Computed values

LaBi3(100) [I4/mmm, #139] (11.8 Å slab) was studied in LDA (VWN), where its density of electronic states g(E) within roughly 0.2 eV on either side of the Fermi level equals 0.628 states/eV per atom.
MnPd4Al5(110) [P4/mmm, #123] (6.4 Å slab) was studied in hybrid DFT (HSE06), where its density of electronic states g(E) within roughly 0.2 eV on either side of the Fermi level equals 0.347 states/eV per atom, its spin polarisation near the Fermi level equals -2.94 % and its highest spin moment of any atom equals 4.249 μ_B.
The (010) surface of Ta3W2C5 [Immm] (8.8 Å film) was studied in rMS-RPBEl, where its density of electronic states g(E) within roughly 0.2 eV on either side of the Fermi level equals 0.371 states/eV per atom.
Within DFT (PBEsol), L21 NdCu2In is found to have a density of electronic states g(E) within roughly 0.2 eV on either side of the Fermi level of 2.335 states/eV per atom, a mean magnitude of the group velocity on the Fermi surface of 1.147 10⁵ m/s, a spin polarisation near the Fermi level of 75.47 % and a highest spin moment of any atom of 3.119 μ_B.
The (10-10) surface of Zr3Ni4Si2 [P-62m] (10.9 Å film) was studied in r²SCAN+rVV10, where its density of electronic states g(E) within roughly 0.2 eV on either side of the Fermi level equals 0.868 states/eV per atom.
The (100) surface of MnNi2Zn [I4/mmm] (5.6 Å film) was studied in WC, where its density of electronic states g(E) within roughly 0.2 eV on either side of the Fermi level equals 0.560 states/eV per atom, its spin polarisation near the Fermi level equals -21.05 % and its highest spin moment of any atom equals 4.064 μ_B.
Ni4ZnAl3(110) [P4/mmm, #123] (6.1 Å slab) was studied in hybrid DFT (HSE06), where its density of electronic states g(E) within roughly 0.2 eV on either side of the Fermi level equals 0.307 states/eV per atom.
A (010) thin film of CaIr2B2 (approximately 9 Å thick) was studied in BLYP, where its density of electronic states g(E) within roughly 0.2 eV on either side of the Fermi level equals 0.408 states/eV per atom.
Within DFT (PBEsol), Mg2B(11-20) [P-3m1, #164] (9.4 Å slab) is found to have a density of electronic states g(E) within roughly 0.2 eV on either side of the Fermi level of 0.411 states/eV per atom.
The (110) surface of MnFeCoPd [P4mm] (7.7 Å film) was studied in DFT (PBEsol), where its density of electronic states g(E) within roughly 0.2 eV on either side of the Fermi level equals 1.005 states/eV per atom, its spin polarisation near the Fermi level equals -14.13 % and its highest spin moment of any atom equals 3.900 μ_B.
TaV2Co5(100) [I4/mmm, #139] (7.2 Å slab) was studied in hybrid DFT (HSE06), where its density of electronic states g(E) within roughly 0.2 eV on either side of the Fermi level equals 0.644 states/eV per atom.
IrCo(001) [I41/amd, #141] (5.6 Å slab) was studied in hybrid DFT (HSE06), where its density of electronic states g(E) within roughly 0.2 eV on either side of the Fermi level equals 0.600 states/eV per atom, its spin polarisation near the Fermi level equals -32.23 % and its highest spin moment of any atom equals 2.287 μ_B.
A (001) thin film of La3Ag2Al4 (film thickness ~8 Å, plane indexed on the ordered lattice, Mg replacing the outermost Al atoms) was studied in DFT (PBEsol), where its density of electronic states g(E) within roughly 0.2 eV on either side of the Fermi level equals 1.012 states/eV per atom.
Within DFT (r2SCAN), Sc3SiSe(001) [P21/m, #11] (15.1 Å slab) is found to have a density of electronic states g(E) within roughly 0.2 eV on either side of the Fermi level of 0.616 states/eV per atom.
Within vdW-DF3-opt1, ZrNb3N4(11-20) [P-6m2, #187] (7.5 Å slab) is found to have a density of electronic states g(E) within roughly 0.2 eV on either side of the Fermi level of 0.694 states/eV per atom.
Within r²SCAN+D3(BJ), Hf6NO(11-20) [R-3, #148] (11.0 Å slab) is found to have a density of electronic states g(E) within roughly 0.2 eV on either side of the Fermi level of 0.697 states/eV per atom.